Simulation summary

We ran transition-state theory on RPBE with PBEsol's prefactor on a single Cu adatom on the Cu_0.75Co_0.25 surface alloy on Cu(100) (alloyed in the top layer only) (remark: not checked against measurements; the added element's arrangement is assumed; the prefactor is assumed, and may be tenfold off) and found that its single-path rate of place exchange between adatom and surface atom at 25 °C is 3.6 s⁻¹, its single-path rate of place exchange between adatom and surface atom at 100 °C is 930 s⁻¹, its single-path rate of place exchange between adatom and surface atom at 250 °C is 530000 s⁻¹ and its single-path rate of place exchange between adatom and surface atom at 400 °C is 1.8e+07 s⁻¹.

We ran transition-state theory on r²SCAN+rVV10 on a single Ru adatom on W(110) with Ag in a quarter of its top layer (remark: not checked against measurements; the added element's arrangement is assumed; the prefactor is assumed, and may be tenfold off) and found that its single-path rate of place exchange between adatom and surface atom at 25 °C is 2.1e-14 s⁻¹, its single-path rate of place exchange between adatom and surface atom at 100 °C is 4.1e-09 s⁻¹, its single-path rate of place exchange between adatom and surface atom at 250 °C is 0.0043 s⁻¹ and its single-path rate of place exchange between adatom and surface atom at 400 °C is 9.5 s⁻¹.

We ran transition-state theory on RPBE with r²SCAN+rVV10's prefactor on a single Mo adatom on Ta(110) with Ga in a quarter of its top layer (remark: not checked against measurements; the added element's arrangement is assumed; the prefactor is assumed, and may be tenfold off) and found that its single-path rate of place exchange between adatom and surface atom at 25 °C is 8.1e-05 s⁻¹, its single-path rate of place exchange between adatom and surface atom at 100 °C is 0.19 s⁻¹, its single-path rate of place exchange between adatom and surface atom at 250 °C is 1400 s⁻¹ and its single-path rate of place exchange between adatom and surface atom at 400 °C is 190000 s⁻¹.

We ran transition-state theory on RPBE with r²SCAN+rVV10's prefactor on a single Cu adatom on Mo(110) with Ag in a quarter of its top layer (remark: not checked against measurements; the added element's arrangement is assumed; the prefactor is assumed, and may be tenfold off) and found that its single-path rate of place exchange between adatom and surface atom at 25 °C is 57000 s⁻¹, its single-path rate of place exchange between adatom and surface atom at 100 °C is 1.9e+06 s⁻¹, its single-path rate of place exchange between adatom and surface atom at 250 °C is 1e+08 s⁻¹ and its single-path rate of place exchange between adatom and surface atom at 400 °C is 9.4e+08 s⁻¹.